Within r²SCAN, R8 Ge(10-10) (6.5 Å thick hydrogen-passivated film) is found to have an ionization energy of 5.01 eV. Within MACE-MPA-0 (machine-learned potential), the (001) surface of InAs (Pa-3) (11.3 Å film) is found to have a surface energy of 0.39 J/m2. Experimentally, InAs (F-43m) has a surface energy of 0.43 J/m² (single crystal, (110) face, indentation). A neutral Ca-site vacancy (VCa) in CaGa2 (P63/mmc) (24-site supercell, μ_Ga at the Ga-rich limit) was studied in PBE, where its defect formation energy equals 0.49 eV. ScGaInAlO6 (Cm) was studied in PBE (remark: doubtful), where its hole mass (harmonic mean over directions) equals 3.040 m_e. ilmenite-type ZnSnO3(10-11) (8.9 Å thin film) was studied in PBE0@PBE, where its electron affinity equals 5.16 eV. Within MACE-MPA-0 (machine-learned potential), WIrO4 (Cmmm) (remark: doubtful: it relaxed to a cell whose proportions differ from the given one's by over 8%; without LO-TO splitting) is found to have a top optical phonon of 554 cm-1. A Cu substitutional on Zn (CuZn) in a sheet of MgMnZn2Cl8 (sublattice concentration 1/6) was studied in PBEsol (remark: doubtful: the moment doesn't fit the electron count, so bands are partly filled on this k-mesh), where its net spin moment of the cell equals 15.31 μB and its largest spin moment on one atom equals 4.318 μB. Within PBE, Al2Ti(111) (Fm-3m) (7.1 Å thin film) (remark: doubtful: the cells may differ in a second way, such as a distortion that only some of them made, so their differences needn't come from the stated change) is found to have a work function of 3.40 eV. A neutral Y vacancy in YScInN3 (P3m1) (24-atom cell, from the pure elements) was studied in MACE-MPA-0 (machine-learned potential), where its defect formation energy equals 6.19 eV. Within PBE, the (11-20) surface of rhombohedral Sb (R-3m) (6.6 Å film) is found to have an ionization energy of 4.68 eV. Within PBE, rutile MoO2 (P42/mnm) is found to have a net moment of 0.67 μB/atom. In2PAs (I-42d) was studied in PET-OMat-S (machine-learned potential), where its bulk modulus equals 53 GPa.